First-principles data

NaPd2 (space group Fd-3m) was studied in phonons alone in PBEsol, at 300 K, where its mean free path of electrons at 300 K equals 13.8 nm.
K2Si2O5 (space group C2/c) was studied in r2SCAN, where its net magnetic moment equals 0.00 μB/atom.
Within r2SCAN+D4, (HF)3(NF3) (space group P1) is found to have a net magnetic moment of 0.00 μB/atom.
Within Boltzmann equation in PET-OMat (on a structure that the potential relaxed and DFT didn't), La2CeO4Cl2 (space group I4/mmm) (temperature: 300) is found to have a free path beyond which half of the heat is carried at 300 K by the Boltzmann equation in a learned potential of 8.4 nm.
Y3Os2Ge3 (space group Cmcm) was studied in PBE, where its net magnetic moment equals 0.00 μB/atom.
LiPdCuBe (space group P4/nmm) was studied in r2SCAN, where its resistivity at 300 K of a square wire 8 nm wide in r2SCAN equals 15.8 μΩ cm.
Within r2SCAN, KNaTeO4 (space group Pmc21) (remark: without LO-TO splitting) is found to have a highest zone-center phonon frequency of 794 cm-1.
KZr3C2O2 (space group P3m1) was studied in PBEsol, where its formation energy equals -1.79 eV/atom.